Computed values

1. gaseous SnH3(SiMe3), name: trihydrido(trimethylsilyl)tin: binary-encounter-Bethe (BEB) theory on G0W0 levels//ωB97X-D3(BJ) (remark: this method missed its lab check) maximum total electron ionization cross section σ_max 18.8 Å²
2. gaseous RuH(iPr-amd)(CO)2, name: dicarbonyl(N,N'-diisopropylacetamidinato)hydridoruthenium: binary-encounter-Bethe (BEB) theory on Hartree-Fock orbitals with an ωB97M-V threshold (remark: not checked against measurements) maximum total electron ionization cross section σ_max 34.2 Å², electron kinetic energy at the ionisation cross-section peak (E_peak) 81 eV
3. gaseous Ge(SMe)4, name: tetrakis(methanethiolato)germane: binary-encounter-Bethe (BEB) theory on Hartree-Fock orbitals with an ωB97M-V threshold (remark: this method missed its lab check) maximum total electron ionization cross section σ_max 29.9 Å²
4. gaseous C2H5, name: ethyl radical: binary-encounter-Bethe (BEB) theory on G0W0 levels//ωB97X-D3(BJ) (remark: this method missed its lab check) maximum total electron ionization cross section σ_max 6.14 Å²
5. gaseous SiMe(OH)3, name: trihydroxy(methyl)silane: binary-encounter-Bethe (BEB) theory on Hartree-Fock orbitals with an ωB97M-V threshold (remark: this method missed its lab check) maximum total electron ionization cross section σ_max 10.3 Å²
6. gaseous C3H6, name: propene: binary-encounter-Bethe (BEB) theory on G0W0 levels//ωB97X-D3(BJ) (remark: this method missed its lab check) maximum total electron ionization cross section σ_max 8.34 Å²